{"formula": "N diffusion along the Σ3(112)[1-10] symmetric tilt GB in bcc W", "xc": "DFT-r2SCAN", "remark": "this method missed its lab check", "excess energy of N on a substitutional site over the most favorable N configuration there [eV]": 2.18, "energy of the N interstitial relative to the lowest-energy N configuration there [eV]": 0.00}